Computed values

r2SCAN+rVV10 run on hydrogen-passivated Si(100)-2×1 surface with one hydrogen atom on each dimer atom, etch step F2(g) → F (on a further Si and a further Si) + F (on the site's neighbour Si), with the surface's Si-Si parted (the first reaction of F2 near the Si-Si back bond of (*Si)2(*SiH)SiH; biaxially strained by -2%), 1.14 nm² supercell (remark: its k-points omit Γ, so the gap may be too wide) finished: highest occupied level of the slab (before the step, relative to vacuum) = -5.05 eV, lowest unoccupied level of the slab (before the step, relative to vacuum) = -3.39 eV
r2SCAN+rVV10 run on hydroxylated monoclinic HfO2(-111), with 2.3 terminal OH and 2.3 bridging OH per nm², reaction O-H* + TiF4 → O-TiF3* + HF (first ligand exchange), 1.31 nm² surface cell finished: highest occupied level of the slab (before the step, relative to vacuum) = -7.02 eV, lowest unoccupied level of the slab (before the step, relative to vacuum) = -2.18 eV, change in the cell's outward dipole (at the transition state, from the surface before the step) = -0.47 e Å
r2SCAN+rVV10 run on amorphous Si3N4 with 4.3 NH2 and 4.3 NH per nm², etch step (*N)2SiF2 + HF(g) + H2O(g) → (*N)SiF3 + *NH + H2O(g) (HF breaking the Si-N back bond, with H2O as the proton's relay; once the site has reacted with 1 HF; the site also has a dative bond to *NH), at the Si that starts bonded to F at 1.64, F at 1.68, N at 1.86, N at 1.96 and N at 1.96 Å, whose 1.86 Å bond breaks, 1.16 nm² cell (remark: includes the relief of any strain from the step before; its edge-sharing tetrahedra may be unusually reactive; one patch of a glass that a learned potential made; one site of one small amorphous model; other bonds change too; the surface is metastable, as it has a lower form) finished: highest occupied level of the slab (after the step, with any gaseous product gone, relative to vacuum) = -5.09 eV, lowest unoccupied level of the slab (after the step, with any gaseous product gone, relative to vacuum) = -0.93 eV, change in the cell's outward dipole (after the step, with any gaseous product gone, from the surface before the step) = 0.15 e Å
r2SCAN+rVV10 run on bare (110)-oriented rutile GeO2 surface, etch step *GeCl + HCl(g) → *GeCl-Cl + H (on 1 O) (HCl splitting its H-Cl bond; once the site has reacted with 1 HCl), 1.07 nm² supercell (remark: sensitive to the slab's thickness) finished: highest occupied level of the slab (before the step, relative to vacuum) = -8.17 eV, lowest unoccupied level of the slab (before the step, relative to vacuum) = -5.86 eV
r2SCAN+rVV10 run on bromine-passivated Ge(100)-2×1 surface with one bromine atom on each dimer atom, etch step (*Ge)2GeBr2 + HBr(g) → (*Ge)GeBr3 + *GeH (HBr breaking the Ge-Ge back bond; once the site has reacted with 1 HBr), 1.28 nm² supercell (remark: includes the strain of a crowded layer; its k-points omit Γ, so the gap may be too wide) finished: highest occupied level of the slab (before the step, relative to vacuum) = -6.05 eV, lowest unoccupied level of the slab (before the step, relative to vacuum) = -4.80 eV
r2SCAN+rVV10 run on Cl-terminated Si0.5Ge0.5(100)-(2×1) with one Cl per dimer atom, etch step (*Si)SiCl3 → *SiCl + SiCl2(g) (SiCl2 leaving; once the site has reacted with 2 Cl2), reacting Si with initial Si–Cl 2.05, 2.05, 2.06 Å and Si–Si 2.46 Å, 2.06 Å and 2.46 Å bonds cleaved, 1.22 nm² supercell (remark: includes the strain of a crowded layer; its k-points omit Γ, so the gap may be too wide; one random arrangement of the alloy) finished: highest occupied level of the slab (before the step, relative to vacuum) = -6.35 eV, lowest unoccupied level of the slab (before the step, relative to vacuum) = -4.72 eV
r2SCAN+rVV10 run on α-cristobalite SiO2(101) with a single-silanol surface concentration of 4.9 × 10¹⁴ cm⁻², reaction O-SiH2(NHtBu)* + H2O2 → O-SiH(NHtBu)(OH)* + H2O (oxidant's insertion; following O-H* + SiH2(NHtBu)2 → O-SiH2(NHtBu)* + tBuNH2; the grafted Si is bonded to one O of the surface), 1.63 nm² surface cell finished: highest occupied level of the slab (after the step, with any gaseous product gone, relative to vacuum) = -6.58 eV, lowest unoccupied level of the slab (after the step, with any gaseous product gone, relative to vacuum) = -1.20 eV, change in the cell's outward dipole (after the step, with any gaseous product gone, from the surface before the step) = -0.03 e Å